Computed values

trigonal ZrW2N3 [#164] by PET-OMAD-S (machine-learned potential) → bulk modulus B 338 GPa
monoclinic Na2MnFeF6 [#12] by CHGNet 0.3.0 (machine-learned potential) (remark: not the ground state; without LO-TO splitting) → highest phonon wavenumber at q = 0 (without LO–TO splitting) 348 cm-1
monoclinic Mn3PtTe4 [#12], spins ferromagnetic by LDA → formation energy from the elements 0.1 eV atom⁻¹
HfZr2TiO8 [P-4m2], at 4 GPa by r2SCAN → mean atomic volume 11 A^3/atom